Computed values

AgCuPtF6 (space group P42nm) | r2SCAN+U | net magnetic moment μ 0.00 Bohr magnetons per atom
ScVCo (space group Imma) | r2SCAN | net magnetic moment μ 0.18 Bohr magnetons per atom
CuIrRh4 (space group C2/m) | r2SCAN | net magnetic moment μ 0.26 Bohr magnetons per atom
K2Cu(SO4)2·6H2O (space group P2_1/c) | r2SCAN | net magnetic moment μ 0.03 Bohr magnetons per atom
FeHfSc2 (space group Cmcm) | r2SCAN | net magnetic moment μ 0.00 Bohr magnetons per atom
In2ZrLa (space group Pmmm) | r2SCAN | net magnetic moment μ 0.07 Bohr magnetons per atom
VMgCaF6 (space group P-31c) | r2SCAN+U | net magnetic moment μ 0.33 Bohr magnetons per atom
Mg2ScLa5 (space group I4/mmm) | r2SCAN | net magnetic moment μ 0.00 Bohr magnetons per atom
ZnPdNiMg (space group F-43m) | r2SCAN | net magnetic moment μ 0.06 Bohr magnetons per atom
ZrTi3Nb (space group C2/m) | r2SCAN | net magnetic moment μ 0.00 Bohr magnetons per atom
ZrScF6 (space group Fm-3m) | r2SCAN | net magnetic moment μ 0.12 Bohr magnetons per atom
TaTi2 (space group P6/mmm) | r2SCAN | net magnetic moment μ 0.00 Bohr magnetons per atom
V12Ga3As (space group Pmmm) | r2SCAN | net magnetic moment μ 0.00 Bohr magnetons per atom
W2CrNaO8 (space group P2/c) | r2SCAN+U | net magnetic moment μ 0.00 Bohr magnetons per atom
Fe3V13 (space group Amm2) | r2SCAN | net magnetic moment μ 0.06 Bohr magnetons per atom
ZnRuCl6 (space group C2/m) | r2SCAN+rVV10 | net magnetic moment μ 0.00 Bohr magnetons per atom
Zr2Zn3 (space group Fdd2) | r2SCAN | net magnetic moment μ 0.00 Bohr magnetons per atom
ZnCuAg2F6 (space group P2_1/c) | r2SCAN+U | net magnetic moment μ 0.00 Bohr magnetons per atom
UKBr5 (space group C2/c) | r2SCAN+U | net magnetic moment μ 0.00 Bohr magnetons per atom
NiV3Ti2 (space group R-3m) | r2SCAN | net magnetic moment μ 0.00 Bohr magnetons per atom
TiAg2RbF8 (space group P-1) | r2SCAN | net magnetic moment μ 0.08 Bohr magnetons per atom
FeMoTe2 (space group P3m1) | r2SCAN+rVV10 | net magnetic moment μ 0.00 Bohr magnetons per atom
Sr5Np5O19 (space group P1) | r2SCAN+U | net magnetic moment μ 0.00 Bohr magnetons per atom
AgBa3Si2O8 (space group C2/m) | r2SCAN | net magnetic moment μ 0.00 Bohr magnetons per atom
VS2Br2 (space group C2/m) | r2SCAN+rVV10 | net magnetic moment μ 0.00 Bohr magnetons per atom
nickel phosphorus triselenide (space group R-3) | r2SCAN+rVV10 | net magnetic moment μ 0.00 Bohr magnetons per atom
UCs3I6 (space group P4_2/m) | r2SCAN+U | net magnetic moment μ 0.30 Bohr magnetons per atom
Bi3CoZr5 (space group P6_3/mcm) | r2SCAN | net magnetic moment μ 0.00 Bohr magnetons per atom
RuAg2BaCl8 (space group P-1) | r2SCAN+rVV10 | net magnetic moment μ 0.00 Bohr magnetons per atom
NpBa2CsO5 (space group Immm) | r2SCAN+U | net magnetic moment μ 0.00 Bohr magnetons per atom
Al2Cu4MnMg (space group P4/mmm) | r2SCAN | net magnetic moment μ 0.48 Bohr magnetons per atom
Nb2MnSr3O9 (space group P-3m1) | r2SCAN+U | net magnetic moment μ 0.00 Bohr magnetons per atom